Computed values

r2SCAN+U run on Bi2CuMnO6 (C2) finished: calculated energy band gap = 0.8 eV
DFT-HSE06 run on Cs5RuO4F2 (Amm2) finished: calculated energy band gap = 1.8 eV
DFT-HSE06 run on La9AlGe3S21 (R3, No. 146) finished: calculated energy band gap = 2.9 eV
DFT-HSE06 run on AgMnTiS4 (Imma, No. 74) finished: calculated energy band gap = 0.0 eV
DFT-HSE06 run on Au3SiBi (Pmn21, No. 31) finished: calculated energy band gap = 0.0 eV
DFT-HSE06 run on K2RhH2F8 (P21/c, No. 14) finished: calculated energy band gap = 2.6 eV
DFT-HSE06 run on Ta2RhIrGe2 (Pm) finished: calculated energy band gap = 1.6 eV
DFT-HSE06 run on K3AcNp2Te6 (C2/m, No. 12) finished: calculated energy band gap = 1.6 eV
DFT-HSE06 run on La2Rh2Si (C2/c, No. 15) finished: calculated energy band gap = 0.0 eV
DFT-HSE06 run on C8H4Cl2CuN2S4 (C2/m, No. 12) finished: calculated energy band gap = 0.9 eV
DFT-HSE06 run on GeF2 (Pnma, No. 62) finished: calculated energy band gap = 5.2 eV
DFT-HSE06 run on orthorhombic ilvaite (CaFe3Si2O8(OH)) finished: calculated energy band gap = 1.6 eV
DFT-r2SCAN run on CaPt2Zn4 (P42/mnm, No. 136) finished: calculated energy band gap = 0.0 eV
DFT-r2SCAN run on CuAu4ZnAl2 (R-3m, No. 166) finished: calculated energy band gap = 0.0 eV
DFT-r2SCAN run on TaBe3 (R-3m, No. 166) finished: calculated energy band gap = 0.0 eV
DFT-HSE06 run on TlAcS2 (R-3m, No. 166) finished: calculated energy band gap = 2.8 eV
DFT-r2SCAN run on UOs4P12 (Im-3) finished: calculated energy band gap = 0.0 eV
DFT-HSE06 run on Ba2PtAmO6 (C2/m, No. 12) finished: calculated energy band gap = 2.1 eV
r2SCAN+rVV10 run on (C6H4S4)(C6O2I4) (P-1) finished: calculated energy band gap = 0.1 eV
DFT-HSE06 run on BaSe2S (Cc, No. 9) finished: calculated energy band gap = 2.6 eV
DFT-HSE06 run on Tl2HgBr4 (C2/m, No. 12) finished: calculated energy band gap = 2.8 eV
DFT-r2SCAN run on ScZr2Ru5B2 (P4/mbm, No. 127) finished: calculated energy band gap = 0.0 eV
DFT-HSE06 run on InAl2As3 (Cc, No. 9) finished: calculated energy band gap = 2.0 eV
r2SCAN+rVV10 run on Cs4Tc6S13 (C2/c, No. 15) finished: calculated energy band gap = 1.2 eV